Computed values

Ba$_{2}$BiCoO$_{5}$ [P1, No. 1]
functional: r²SCAN+U
E$_{form}$: -2.06 eV atom⁻¹